Calculated properties

the gas-phase dissociation Mo(NtBu)(OH)2⁻ → Mo(OH)2 + NtBu⁻
functional: ωB97M-V//ωB97X-D3(BJ)
remark: not checked against measurements
dissociation energy at 0 K: 5.39 eV